compound & space group & case & theory & remark & result \\
\hline
orthorhombic TiCaN$_{2}$(100) surface & Pmmn & slab thickness = 3.6 Å & r2SCAN & - & E$_{vac}$ − E$_{CBM}$ 1.3 eV \\
Zr$_{2}$HfSe$_{3}$Te$_{3}$ & - & point defect $\mathrm{As_{Te}}$ (site 3 of 3) in a sheet, 1-in-9 replacement & vdW-DF3-opt2 & - & DOS within ~0.4 eV of E$_{F}$ 0.183 states/eV per atom \\
orthorhombic In$_{2}$NAs(110) surface & Pmc2$_{1}$ & slab thickness = 13.5 Å & PBEsol & - & E$_{vac}$ − E$_{CBM}$ 4.7 eV \\
monoclinic Bi$_{2}$NiF$_{8}$ & C2/m & freestanding sheet, 2-layer & r²SCAN+rVV10 & not the ground state & largest on-site spin moment 1.756 μ_B \\